HISS run on near-interface N dangling bond back-bonded to two Ga and one Al for Si3N4 on polar Al0.25Ga0.75N faces, 1.0 Å into the Al0.25Ga0.75N from interface 2, the N face, (000-1), of Al0.25Ga0.75N against Si3N4 (remark: one site in one model; the defect moves or rebonds away from this site; the same calculation in HSE06 failed its lab check on Si and SiC) finished: transition level above valence band of Al0.25Ga0.75N (+1/-1) = 1.94 eV
TASK run on an N vacancy near the interface of Al2O3 on Al0.25Ga0.75N(0001), 4.0 Å into the Al0.25Ga0.75N from interface 1, the Ga face, (0001), of Al0.25Ga0.75N against Al2O3, at a site bonded to 2 Al + 2 Ga (remark: one site in one model; the same calculation in HSE06 missed its lab check) finished: transition level above valence band of Al0.25Ga0.75N (+3/+1) = 0.00 eV, transition level above valence band of Al0.25Ga0.75N (+1/0) = 2.92 eV, transition level above valence band of Al0.25Ga0.75N (0/-1) = 3.18 eV